Calculated properties

bare TiN(100) surface, surface Ti atom (bonded to 5 N, and to N of the adsorbate; level with the adsorbate-free surface's top heavy atom; one of 2 alike) beside intact adsorbed benzotriazole, coverage 0.86 per nm² | r²SCAN+rVV10 | min. Ti-N bond distance 2.12 Å | d_max(Ti–N) 2.14 Å | titanium–nitrogen bond distance to the adsorbate 2.18 Å